First-principles data

DFT-r2SCAN predicts that the (210) face of Ge3 O8 Zn2 (space group P4332) (top layer O (out of 4 O), then O, half a plane of Zn, Ge2O3, 3 O (out of 4 O) and 2 Zn) has a surface energy of 1.2 J/m².
DFT-HSE06 gives a Ge_B center in calcite-type InBO3 a transition level above valence band (+1/0) of 4.01 eV, a transition level below conduction band (+1/0) of 0.69 eV, a transition level above valence band (0/-1) of 4.09 eV and a transition level below conduction band (0/-1) of 0.61 eV.